First-principles data

MgIn2Se4 in R-3m, rhombohedral, Ga substitutional on Mg (Ga_{Mg}), 1 in 4 / PET-OMat-S (machine-learned potential) (remark: doubtful: it includes the strain energy of another functional's geometry) / substitutional energy 1.77 eV
HfTaS3Se in P3m1, trigonal, Nb substitutional on Hf (Nb_{Hf}), 1 in 4 / optB88-vdW (remark: doubtful: it includes the strain energy of another functional's geometry) / substitutional energy 1.93 eV
Mg3Zn5O8 in Cm, monoclinic, Al substitutional on Zn (Al_{Zn}) (site 4 of 4), 1 in 10 / LDA (remark: doubtful: it includes the strain energy of another functional's geometry) / substitutional energy -2.63 eV
Hf3TaC2N2 in R-3m, rhombohedral, Ti substitutional on Hf (Ti_{Hf}) (next to 6 N), 1 in 12 / SevenNet-l3i5 (machine-learned potential) / substitutional energy 0.26 eV
W3ZrS8 in P-6m2, hexagonal, Cl substitutional on S (Cl_{S}) (site 1 of 4), 1 in 24 / MACE-MPA-0 (machine-learned potential) (remark: doubtful: it includes the strain energy of another functional's geometry) / substitutional energy 0.64 eV
MgZnSSe in P3m1, trigonal, Te substitutional on Se (Te_{Se}), 1 in 9 / r2SCAN (remark: doubtful: it includes the strain energy of another functional's geometry) / substitutional energy 0.78 eV
WTaTe4 in P-6m2, hexagonal, Bi substitutional on Ta (Bi_{Ta}), 1 in 4 / rev-vdW-DF2 / substitutional energy 2.37 eV
InAlN2 in P3m1, trigonal, Sc substitutional on In (Sc_{In}), 1 in 9 / PET-OMAD-S+D3(BJ) (machine-learned potential) / substitutional energy -3.60 eV